Computed values

According to r2SCAN, Rb2CuRhF6 (space group Fm-3m, No. 225) has a DOS effective mass m_d* of the conduction band of 3.0 mₑ, an effective conduction band density of states (300 K) of 1.3e+20 cm^-3, an energy of the next conduction band above the lowest one of 1.00 eV, a m_h of 1.4 mₑ, a hole density-of-states effective mass of 14 mₑ and a N_V (300 K) of 1.4e+21 cm^-3.